Computed values

At the r2SCAN level, orthorhombic Ca2SnO4 (calcium orthostannate) (#55) (at a temperature of 300 K) shows a κ_L of 11 W m⁻¹ K⁻¹, an isotopically pure lattice thermal conductivity of 12 W m⁻¹ K⁻¹, a lattice thermal conductivity at a grain size of 100 nm of 7.4 W m⁻¹ K⁻¹, a lattice thermal diffusivity (D_lat) of 4.5 mm²/s, a heat capacity at constant volume (C_v) of 2.53 MJ/(m³ K) and a heat-capacity-weighted anharmonic linewidth-to-frequency ratio in percent of 1.4.

According to r2SCAN, monoclinic Bi1 O6 Sr2 Y1 (#14) (at a temperature of 300 K) has a κ_L of 3.5 W m⁻¹ K⁻¹, an isotopically pure lattice thermal conductivity of 3.5 W m⁻¹ K⁻¹, a lattice thermal conductivity at a grain size of 100 nm of 2.5 W m⁻¹ K⁻¹, a lattice thermal diffusivity (D_lat) of 1.5 mm²/s, a heat capacity at constant volume (C_v) of 2.33 MJ/(m³ K) and a heat-capacity-weighted anharmonic linewidth-to-frequency ratio in percent of 2.9.